DFT results

Hf2TaCo9 [R-3m], +1.5% biaxial strain in the (0001) plane
functional: PET-OMAD-S (machine-learned potential)
E_strain: 7.722 meV/atom
half-trace of the in-plane stress tensor (compression negative): 6.569 GPa

Li2TlGaSe4 (lithium thallium gallium selenide) [I-42m, #121], under +1.5% shear between [001] and [110]
functional: PET-MAD-S 1.6 (machine-learned potential)
E_strain: 0.305 meV/atom
shear stress: 0.284 GPa

ZrTe5 [Cmcm], +0.75% shear strain between [001] and [010]
functional: SCAN+rVV10
E_strain: 0.013 meV/atom
shear stress: 0.012 GPa

Mo-Pt compound MoPt3 [Pm-3m, #221], +1.5% (001) biaxial strain
functional: MEAM (force field)
E_strain: 3.795 meV/atom
half-trace of the in-plane stress tensor (compression negative): 2.602 GPa

CeBiTe (cerium bismuth telluride) [P4/nmm, #129], -3% (100) biaxial strain
functional: MACE-MPA-0 (machine-learned potential)
E_strain: 13.35 meV/atom
half-trace of the in-plane stress tensor (compression negative): -2.287 GPa

Ti5Ru6 [Immm], -1% biaxial strain in the (100) plane
functional: PET-OMAD-S (machine-learned potential)
E_strain: 2.989 meV/atom
half-trace of the in-plane stress tensor (compression negative): -3.543 GPa

Ni-Cu compound NiCu6 [C2/m, #12], +1.5% [010] uniaxial strain
functional: MEAM (force field)
E_strain: 1.173 meV/atom
applied uniaxial stress (σ > 0 for tension): 2.079 GPa

HfZrSe10 (hafnium zirconium selenide) [Amm2, #38], -3.6% (001) biaxial strain
functional: PET-OMat-S+D3(BJ) (machine-learned potential)
E_strain: 23.21 meV/atom
half-trace of the in-plane stress tensor (compression negative): -4.321 GPa

AgHg2GaTe4 (silver mercury gallium telluride) [I-42m, #121], -2.25% (001) biaxial strain, out-of-plane dimension fixed
functional: mBEEF
E_strain: 9.837 meV/atom
half-trace of the in-plane stress tensor (compression negative): -2.301 GPa

HfZr2N (hafnium zirconium nitride) [Immm, #71], +1.5% (001) biaxial strain, out-of-plane dimension fixed
functional: PET-OMat-S (machine-learned potential)
E_strain: 8.708 meV/atom
half-trace of the in-plane stress tensor (compression negative): 4.968 GPa

MnAl [Pm-3m], +2.4% biaxial strain in the (001) plane
functional: DFT-HSE06
remark: doubtful
E_strain: 3.340 meV/atom
half-trace of the in-plane stress tensor (compression negative): 1.717 GPa

SnAs4Se7 [P-3m1, #164], +2.4% [11-20] uniaxial strain
functional: r2SCAN+rVV10
E_strain: 3.411 meV/atom
applied uniaxial stress (σ > 0 for tension): 1.955 GPa

Ag2PdO2 (silver palladium oxide) [Immm, #71], +1% (010) biaxial strain
functional: DFT (LDA)
E_strain: 1.543 meV/atom
half-trace of the in-plane stress tensor (compression negative): 1.829 GPa

NiCo3Ge3Si [R3], -1.6% biaxial strain in the (10-10) plane
functional: PET-MAD-S 1.6 (machine-learned potential)
E_strain: 5.316 meV/atom
half-trace of the in-plane stress tensor (compression negative): -4.783 GPa

GeSi5 [P3m1, #156], +2.4% [11-20] uniaxial strain
functional: DFT-PBEsol
E_strain: 5.402 meV/atom
applied uniaxial stress (σ > 0 for tension): 3.369 GPa

V-Ru-Co compound V5Ru4Co [P4/mmm, #123], -0.75% (001) biaxial strain
functional: PET-OMat-S (machine-learned potential)
E_strain: 0.909 meV/atom
half-trace of the in-plane stress tensor (compression negative): -1.472 GPa